[r2SCAN] ZrU2B2N3 (Cmmm): crystallographic density D_x = 11.10 g/cm^3, signed distance to the hull of all other phases (positive above) = 85 meV per atom, cohesive energy = 6.78 eV per atom, density of states at the Fermi level = 0.59 per eV per atom
[r2SCAN+D3] EuCl2·2H2O (C2/c): E_f = -1.68 eV per atom